First-principles data

rev-vdW-DF2 predicts that Cd1 S1 in P3₂21 has a ΔHf of -0.68 eV atom⁻¹. In the lab, Cd1 S1 (greenockite, P63mc) shows a formation enthalpy of -161.9 kJ/mol (298.15 K).
hybrid DFT (HSE06) gives In1 Lu1 O1 Se2 in P4/nmm a calculated minimum direct band gap of 1.483 eV, a Hill-averaged shear modulus GH of 31.47 GPa, a Hill-averaged Young's modulus of 83.44 GPa, a Poisson's ratio (Hill) of 0.326, an isotropic aggregate VP of 4.047 km/s and a polycrystalline transverse sound velocity of 2.057 km/s.
hybrid DFT (HSE06) gives Sr2CdSb2 in Cmc21 (-0.5% uniaxial strain along [001]) an a of 4.773 Å, a unit-cell parameter b of 17.97 Å, a c-axis length of 7.927 Å, a volumetric mass density of 5.190 g/cm3, a mean nearest-neighbour distance of 3.067 Å and a shortest bond length from Sb to its first coordination sphere of 2.872 Å.
MACE-MPA-0 (machine-learned potential) gives Nb1 Ti1 V1 W1 in F4̄3m (at 3 GPa) a cell volume per atom of 15.7 Å³ per atom.
B3PW91 predicts that ScAlN2 in C2/m (+2% uniaxial strain along [100], other dimensions held) has a calculated band gap of 2.21 eV.
rev-vdW-DF2 gives Ag2CuSbSe4 in I-4 (remark: doubtful: it includes the strain energy of another functional's geometry) a ΔHf of -0.08 eV atom⁻¹.
DFT (PBEsol) gives Ba2 Ca2 O1 P2 in I4/mmm a volumetric mass density of 4.115 g/cm3, a mean nearest-neighbour distance of 2.671 Å, an a of 4.597 Å, a c-axis length of 16.53 Å and a mean distance d_avg of the 2 nearest atoms from the Ca site of 2.299 Å.
PET-OMat-S (machine-learned potential) predicts that K1 Nb1 O2 in R3m has a Hill-averaged shear modulus GH of 74.07 GPa, a Hill-averaged Young's modulus of 187.0 GPa, a C11 of 271.1 GPa, a C12 of 96.34 GPa, a C13 of 39.35 GPa and a C33 of 288.6 GPa.
DFT (r2SCAN) predicts that orthorhombic SrZrO₃ in Pnma (-1% biaxial strain in the (001) plane) has a min. optical phonon freq. at Γ (imag. as negative) of 91.94 cm^-1, an average high-frequency dielectric constant of 4.249 and an isotropically averaged refractive index n(λ → ∞) of 2.061.
HISS predicts that Hf3 S3 Se2 Te1 in P3m1 (+2.25% biaxial strain in the (0001) plane) has a calculated minimum direct band gap of 1.039 eV.
DFT (PBEsol) predicts that Pd5Pt in P4/mmm has a min. optical phonon freq. at Γ (imag. as negative) of 64.92 cm^-1.
r2SCAN+rVV10 predicts that Al4 Co6 Nb1 Ta1 in I4/mmm (-1.5% biaxial strain in the (001) plane) has a D(E) averaged from about 0.4 eV below to about 0.4 eV above EF of 0.454 states/eV per atom, an energy relative to the unstrained structure of 6.951 meV/atom and an average in-plane stress (σxx + σyy)/2 (tensile > 0) of -6.069 GPa.